Formula, Space group, Method, Remark, Enthalpy of formation [eV/atom]
monoclinic GeHfNb₂O₈, Cm, LDA, doubtful: it includes the strain energy of another functional's geometry, -2.88
tetragonal CaIPSr, P4/mmm, PBE, doubtful: it includes the strain energy of another functional's geometry, -1.20
monoclinic NiPdSi₂, P2₁/m, r2SCAN, doubtful: it includes the strain energy of another functional's geometry, -0.45
rhombohedral CdMg₂Se₄Zn, R3̄m, PBEsol, -, -0.82